DFT results

α-cristobalite SiO2(101) with 4.9 single silanols per nm², reaction O-Hf(OiPr)3* → O-HfH(OiPr)2* + Me2C=O (β-hydride elimination; following O-H* + Hf(OiPr)4 → O-Hf(OiPr)3* + iPrOH; the grafted Hf is bonded to one O and one OH of the surface), 1.63 nm² cell by r2SCAN+rVV10 => saddle-point distance R(Hf···H) of the bond formed in the reaction 1.98 Å, saddle-point distance R(C···H) of the bond broken in the reaction 2.23 Å, saddle-point distance R(Hf···O) of the bond broken in the reaction 2.21 Å